DFT results

SevenNet-0 (machine-learned potential) predicts that CuPtF6 [P-31c] has a ΔE_f of -1.4 eV atom⁻¹.